DFT results

Within optPBE-vdW, monoclinic AlAuS₂(110) surface [P2/c] (t_film = 6.3 Å) (remark: doubtful: it includes the strain energy of another functional's geometry) is found to have a γ_surf of 0.5 J m-2.

Ta2Ti3Nb4 [Fmmm] was studied in r2SCAN meta-GGA, where its cell volume per atom equals 18 A^3/atom.

Within GGA-PBEsol, La3RhNi2Sn3 [P-62m] is found to have a lowest Γ-point phonon frequency excluding acoustic modes (imaginary reported as negative) of 83.41 1/cm.

A neutral Sc vacancy in K2Sc2Bi2Se [I4/mmm] (35-atom cell) was studied in HSE06 hybrid DFT (remark: doubtful: the cell, or its vacuum, may be too small for this result), where its N(E) within ~0.4 eV of E_F equals 0.241 states/eV per atom.

Within GGA-PBEsol, a neutral gold antisite on the copper site (Au_Cu) in orthorhombic Cu₂Au₅Mn [Pbam] (vs. pure elements, 32 atoms/cell) is found to have a defect formation enthalpy ΔH_f of 0.1 eV.

A two-dimensional crystal of trigonal Sc₄C₂F₃ [P-3m1] (1 ML) was studied in r²SCAN+D3(BJ), where its cleavage energy equals 0.4 J m-2.

triclinic Y₂C₃N₆ [P-1] was studied in DD-PBE0, where its calculated largest eigenvalue gap in the neighborhood of the Fermi level equals 4.046 eV and its calculated energy gap between occupied and unoccupied states equals 4.046 eV.

Nitrogen-site oxygen (O_N) (site 3 of 4) in trigonal W₃Ta₃C₂N₄ [P3m1] (1 out of 16) was studied in HSE12s, where its N(E) within ~0.4 eV of E_F equals 0.190 states/eV per atom.

A two-dimensional crystal of PtSSe was studied in HSE06 hybrid DFT (remark: doubtful), where its ionisation energy equals 6.3 eV.

Within optB88-vdW, lead-site germanium (Ge_Pb) (next to 6 S) in rhombohedral Pb₃MgS₂Se₂ [R3m] (1 out of 12) (remark: doubtful: it includes the strain energy of another functional's geometry) is found to have an energy of substitution of 0.8 eV.

Within HSE06 hybrid DFT, a neutral ruthenium antisite on the yttrium site (Ru_Y) (14-fold site) in tetragonal Pt₃RuY₄ [P4/mmm] (calculated in a cell of 32 atoms) is found to have a N(E) within ~0.4 eV of E_F of 0.471 states/eV per atom.

CuAuF5 [C2/c] was studied in HLE17, where its largest atomic spin magnetic moment equals 0.679 μB.

hexagonal PdBaO₃(11-20) surface [P6₃mc] (t_film = 5.7 Å) was studied in r2SCAN meta-GGA, where its ionisation energy equals 4.8 eV.

Within GGA-PBEsol, orthorhombic AuScY₂(100) surface [Imm2] (t_film = 7.1 Å) is found to have an electron work function of 3.2 eV.

Within GGA-PBEsol, hexagonal Zn₆Y₂Ge₃(10-10) surface [P-62m] (t_film = 19.4 Å) is found to have a γ_surf of 1.2 J m-2.

rhombohedral InSbSeTe₂ [R-3m] was studied in r²SCAN+D3(BJ) (remark: doubtful), where its m_e* equals 0.22 m0.

Within r2SCAN meta-GGA, tetragonal YbHCl [P4/nmm] is found to have a cell volume per atom of 16 A^3/atom.

orthorhombic In₂NSb [Pmc2₁] was studied in PET-OMat-S (machine-learned potential), where its E_form equals 0.1 eV atom⁻¹.

Within DFT-LDA, a neutral antimony antisite on the nickel site (Sb_Ni) in tetragonal NiCaSb₂ [P4/nmm] (calculated in a cell of 32 atoms) is found to have a N(E) within ~0.4 eV of E_F of 0.526 states/eV per atom.

Sr2YAgSe4 [P2/m] was studied in HSE06 hybrid DFT, where its E_form equals -1.8 eV atom⁻¹.

tetragonal Rh₂NbCa(110) surface [P4/mmm] (t_film = 11.1 Å) was studied in HSE06 hybrid DFT, where its N(E) within ~0.2 eV of E_F equals 0.513 states/eV per atom.

Within HSE12, vanadium-site iron (Fe_V) (site 2 of 3) in monoclinic V₃NbO₈ [Cm] (16.7% Fe-doped) is found to have a total magnetization of the cell of 9 μB and a largest atomic spin magnetic moment of 3.426 μB.

Within r2SCAN meta-GGA, sulfur-site phosphorus (P_S) in orthorhombic Al₂BaS₂Se₂ [Cccm] (1 out of 8) is found to have a total magnetization of the cell of 1 μB and a largest atomic spin magnetic moment of 0.429 μB.

Within GGA-PBEsol, the (110) surface of cubic BaF2 [Fm-3m] (6.5 Å film) is found to have an ionisation energy of 6.2 eV.

Within r2SCAN meta-GGA, rhombohedral SnGe₂Si₃N₈ [R3m] is found to have a cell parameter a of 5.731 Å and a unit-cell edge length c of 14.15 Å.

BaSr2CaO4 [P4/mmm] was studied in SevenNet-0 (machine-learned potential), where its cell volume per atom equals 18 A^3/atom.

A neutral cobalt antisite on the iridium site (Co_Ir) in rhombohedral Co₂IrSc₄ [R-3m] (vs. pure elements, 28 atoms/cell) was studied in GGA-PBEsol, where its defect formation enthalpy ΔH_f equals 1.4 eV.

tetragonal Al₂Mg₆Sr [P4/mmm] was studied in GGA-PBEsol, where its elastic constant C33 equals 49.71 GPa, its elastic constant C44 equals 30.82 GPa, its Voigt-Reuss-Hill Poisson ratio ν_VRH equals 0.271, its polycrystalline longitudinal sound velocity equals 5.560 km s⁻¹, its v_t (polycrystal) equals 3.114 km s⁻¹ and its Θ_D (elastic) equals 357.8 K.

monoclinic PtPd₃Ge₂ [C2/c] was studied in SevenNet-0 (machine-learned potential) (remark: without LO-TO splitting), where its highest Γ-point phonon frequency equals 236 1/cm.

Within r2SCAN meta-GGA, a neutral Si vacancy in Zr4C3Si [P63/mmc] (64-atom cell) (remark: doubtful) is found to have a N(E) within ~0.4 eV of E_F of 0.234 states/eV per atom.

Within HSEsol, the (110) surface of Co2Ni3 [I4/mmm] (5.2 Å film) (remark: doubtful: the run may have ended in a false, metastable or unconverged electronic or spin state) is found to have a magnetization M of 1.3 Bohr magnetons per atom.

Within HSE06 hybrid DFT, gold-site indium (In_Au) in tetragonal AuPtCa₂ [P4/mmm] (1 out of 8) is found to have a N(E) within ~0.4 eV of E_F of 0.358 states/eV per atom.